MACE-MPA-0 (machine-learned potential) gives HfPtPdCu (I-4m2) a frequency of the lowest Γ-point optical mode (negative values denote imaginary frequencies) of 111.8 cm-1.